RbCdClBr2 (P21/m), -1.5% biaxial strain in the (001) plane
functional: r²SCAN
largest Br–ligand distance in the first coordination shell: 2.890 angstrom
relative change in the (001) interplanar spacing: 1.610 %

Al2S2ClBr (Cm, No. 8), ε_biax = +2.4% in the (010) plane
functional: HSE06+D3
largest Br–ligand distance in the first coordination shell: 2.241 angstrom
relative change in the (010) interplanar spacing: -0.255 %